Crystal & Space group & Case & Method & Remark & Result \\
\hline
CdZn$_5$O$_6$ & Cm, monoclinic & +2.4% biaxial strain in the (100) plane & PBE & - & volume 13 A^3/atom \\
monoclinic CoGe & - & - & PBE & doubtful: it includes the strain energy of another functional's geometry & formation enthalpy -0.2 eV atom⁻¹ \\
FeNbSe4 & - & sheet & PET-OMat-S (machine-learned potential) & - & average in-plane Young's modulus of the sheet 56.22 N/m \\
D03 Fe$_3$Ni & - & at 3 GPa & PBEsol & - & unit-cell parameter a 5.594 angstrom; density ρ 8.584 g/cc; mean distance to the closest neighbouring atom 2.422 angstrom; shortest Ni–neighbor distance in the first coordination shell 2.422 angstrom; first-shell Ni bond distance (max.) 2.422 angstrom; relative change in volume ΔV/V$_0$ -1.399 % \\